DFT results

Sr2BiO4 (Pbam), (111) surface by r²SCAN+rVV10 → E_surf 0.82 J/m^2
K3BiTe3 (P213, #198), (110) facet by r²SCAN+rVV10 → E_surf 0.30 J/m^2
MgScInS4 (P2/c, #13), (001) facet by r²SCAN+rVV10 (remark: may be polar) → E_surf 0.89 J/m^2
Ca2MgScAlSiS8 (P21/m), (10-1) surface by r2SCAN meta-GGA → E_surf 0.71 J/m^2